Formula & Symmetry & System & Functional & Longest Br bond length in the first coordination shell [Å] & (V − V0)/V0 [%] \\
\hline
C7BrF4N & Pna21 & at 4 GPa & HSE06+D3 & 1.842 & -18.35 \\